Calculations on an O vacancy with added Se near the interface of amorphous SiO2 on amorphous InGaZnO4 (model 2) (0.5 Å into the amorphous InGaZnO4 from interface 1) with DFT (r2SCAN) (remark: one site in one model; shallow levels aren't counted; includes a wider rearrangement of the stack) yield a stable charge with the Fermi level at the VBM of amorphous InGaZnO4 of 2 e and a stable charge with the Fermi level at the CBM of amorphous InGaZnO4 of 0.00 e. Calculations on Sn on Ga's site with added H near the interface of amorphous Al2O3 on amorphous InGaZnO4 (2.5 Å into the amorphous InGaZnO4 from interface 1) with TASK (remark: one site in one model; shallow levels aren't counted; includes a wider rearrangement of the stack) yield a stable charge with the Fermi level at the VBM of amorphous InGaZnO4 of 2 e and a stable charge with the Fermi level at the CBM of amorphous InGaZnO4 of 0.00 e. Calculations on Si_Hf defect near the interface between amorphous HfO₂ and the amorphous InGaZnO₄ beneath it (a-HfO₂ side, 2.5 Å from interface 2, site with 6 O nearest neighbors) with HISS (remark: one site in one model; shallow levels aren't counted; includes a wider rearrangement of the stack) yield a stable charge with the Fermi level at the VBM of amorphous InGaZnO4 of 2 e and a stable charge with the Fermi level at the CBM of amorphous InGaZnO4 of 0.00 e.